We ran r²SCAN+rVV10 on a (110) slab of GeLaPt [I4_1md] (7.6 Å thick) and found that its electronic density of states near the Fermi level (within about 0.2 eV) is 0.676 states/eV per atom.

We ran r²SCAN on B2 MnNi and found that its electronic density of states near the Fermi level (within about 0.2 eV) is 0.494 states/eV per atom, its mean Fermi velocity ⟨vF⟩ is 4.808 10⁵ m/s, its spin polarization P close to the Fermi level is -38.50 % and its maximum local spin moment is 3.830 μB.